[r²SCAN] AlB2-type vanadium diboride (P6/mmm, hexagonal): shear modulus G = 256.3 GPa, elastic modulus = 597 GPa; vs lab value: Young's modulus = 510 GPa